Task: estimate the r2SCAN-L result for 2H-S2V [P63/mmc].
Answer: DOS near EF (about ±0.2 eV) 0.261 states/eV per atom, spin polarization ratio near the Fermi energy -58.66 % and maximum site-projected spin moment 0.915 μB

Q: What does PBEsol+D3 give for AgAl2AuO4 [P-6m2]?
A: The K0 is 182 GPa.